Calculated properties

thallium silver zinc fluoride (TlAgZnF6) in P-31c; r²SCAN; mean force-constant self-term for Tl 284 N/m; mean force-constant self-term for Ag 53 N/m; mean force-constant self-term for Zn 170 N/m; mean force-constant self-term for F 91 N/m
copper scandium sulfide (CuScS2) in P2/m; r²SCAN; ωLO,max 380 cm⁻¹
yttrium copper hafnium sulfide (YCuHfS4) in Imma; r²SCAN (remark: without LO-TO splitting); highest phonon wavenumber at q = 0 (without LO–TO splitting) 356 cm⁻¹
hafnium tin oxide (HfSnO4) in I4_1md, at 600 K; r²SCAN; intragranular κ_lat along the a axis (grain size 100 nm) 5.8 W/(m·K); grain-interior phonon thermal conductivity parallel to b at 100 nm grain size 5.8 W/(m·K); c-axis lattice thermal conductivity of a single 100 nm grain 7.7 W/(m·K)
Li2CdSiO4 in Pmn21, at 600 K; r²SCAN; phonon frequency below which 50% of the heat is carried 55 cm⁻¹; phonon frequency below which 90% of the heat is carried 203 cm⁻¹
BaMgSiO4 in P6_3, conduction electrons; r2SCAN with spin–orbit coupling; Seebeck coefficient (1e+18 cm⁻³ doping, 900 K) -548 μV K⁻¹; Seebeck coefficient (1e+19 cm⁻³ doping, 900 K) -351 μV K⁻¹; Seebeck coefficient (1e+20 cm⁻³ doping, 900 K) -167 μV K⁻¹
CsIO3 in R3m; r²SCAN; one-dimensional r.m.s. amplitude of vibration of cesium atoms at 0 K 0.047 Å; one-dimensional r.m.s. amplitude of vibration of iodine atoms at 0 K 0.039 Å; one-dimensional r.m.s. amplitude of vibration of oxygen atoms at 0 K 0.074 Å
AgBSe2 in C2/c; HSE06 with spin–orbit coupling; σ/τ at zero doping and T = 900 K 8e-05 ×10¹⁸ per Ω m s